Calculated properties

In2PSb [P-4m2, tetragonal] (at 3 GPa) was studied in r²SCAN, where its (V − V0)/V0 equals -4.453 %.